Crystal, System, Theory, Result
reactant complex of the gas-phase protolysis Cu(iPr-amd) + (CH3)2NNH2 → Cu(CH3N(CH3)NH) + HiPr-amd, "singlet; HiPr-amd: N,N'-diisopropylacetamidine, iPr-amd: N,N'-diisopropylacetamidinate", ωB97X-D3(BJ), r(Cu–N) of the scissile bond 1.88 Å; Mayer bond order of the Cu–N bond broken in the reaction 0.79; r(H–N) of the scissile bond 1.02 Å; Mayer bond order of the H–N bond broken in the reaction 0.97; separation of the copper and nitrogen atoms between which the reaction forms a bond 1.97 Å; Mayer bond order of the Cu–N bond formed in the reaction 0.49
reactant complex of the gas-phase ligand exchange Cu(iPr-amd) + SiCl4 → CuCl + SiCl3N(C(CH3)(NCH(CH3)2))(CH(CH3)2), "singlet; iPr-amd: N,N'-diisopropylacetamidinate", ωB97X-D3(BJ), r(Cu–N) of the scissile bond 2.01 Å; Mayer bond order of the Cu–N bond broken in the reaction 0.94; r(Si–Cl) of the scissile bond 2.06 Å; Mayer bond order of the Si–Cl bond broken in the reaction 1.06; separation of the copper and chlorine atoms between which the reaction forms a bond 2.27 Å; Mayer bond order of the Cu–Cl bond formed in the reaction 0.40